Calculated properties

Crystal, Case, Method, Remark, Indium-115 quadrupole coupling constant eQV_zz/h [MHz], net unpaired spin inside the atomic Voronoi polyhedron [electrons]
bixbyite In₂O₃, "Oᵢ-Sn_In complex, charge 0, spin 1/2, on the In site with 6 O at a mean 2.19 Å, about C1 symmetry, nucleus: In with 6 O at 2.11 to 2.22 Å, 2.11 Å from the atom with the most spin", r2SCAN on HSE06 geometries, this charge is never the stable one, 184, -0.005